- magnesium aluminum oxide spinel, Ca_Al: r²SCAN with HSE06 band edges + a polaron self-interaction correction (remark: such peaks were too low in GaN; this method missed its lab check on levels) emission peak if radiative (electron capture at charge 0) 4.37 eV